optB88-vdW predicts that molybdenum mononitride (MoN) (space group P63/mmc) (-1.2% biaxial strain in the (10-10) plane) has a mean density of states in a window of roughly ±0.2 eV centred on EF of 0.380 states/eV per atom.

DFT-PBEsol gives Mg2Be3S4Se (space group Imm2) a total (electronic + ionic) dielectric constant of 7.9.

DFT-PBEsol gives Li2CaMgBr4Cl2 (space group P1) (-2% uniaxial strain along [010]) an E(ε) − E(0) of 1.028 meV/atom and a σ_uniaxial (tensile > 0) of -0.684 GPa.

DFT-r2SCAN predicts that Zn2SSe (space group P3m1) (+2.25% uniaxial strain along [0001]) has an average lateral strain of -0.498 %.

PBEsol+DMFT predicts that Al3 Co4 Ge1 (space group Pmmm) has a calculated band-gap energy of 0.00 eV.

GAM gives Cu1 Ga1 Hg2 S4 (space group I-4) an average volume per atom of 23.7 Å³/atom.

DFT-r2SCAN predicts that Ca1 Cd1 Cu4 (space group F-43m) has a calculated density of 7.313 g/cm^3, a nearest-neighbor distance averaged over all atoms of 2.672 Å, a unit cell dimension a of 7.175 Å and a mean Cd-site bond distance (CN = 16) of 3.006 Å.

DFT-PBEsol predicts that Zr6PdSi2 (space group P-62m) (remark: without LO-TO splitting) has a highest optical phonon frequency at Γ of 313 1/cm.

PBEsol on HSE06 bands + SOC predicts that cubic boron arsenide (space group F-43m) has a direction-averaged μe at 300 K of 1508 cm2/V·s and an isotropically averaged hole mobility (T = 300 K) of 2410 cm2/V·s.

DFT-PBEsol predicts that Cd4 Mg1 S4 Se1 (space group I-4) has an electron effective mass m* of 0.14 m0.

DFT-PBEsol gives Ta2TiN3 (space group Amm2) (remark: without LO-TO splitting) a highest optical phonon frequency at Γ of 591 1/cm.

DFT-r2SCAN predicts that Na2InGaH4 (space group Amm2) has a longest Na–neighbour distance in the first coordination sphere of 2.610 Å.

DFT-HSE06 gives Hg1 Ti1 (space group P4/nmm) (remark: without LO-TO splitting) a highest optical phonon frequency at Γ of 291 1/cm.

DFT-HSE06 predicts that rhombohedral KNbO3 (space group R3m) (-1.5% uniaxial strain along [1-100]) has a calculated Eg (direct) of 4.403 eV.

DFT-PBEsol gives sodium diselenide (NaSe) (space group R3m) an average volume per atom of 25.3 Å³/atom.

rVV10 predicts that GaCl (space group Cmcm) (+1.6% uniaxial strain along [001]) (remark: without LO-TO splitting) has a highest optical phonon frequency at Γ of 285 1/cm.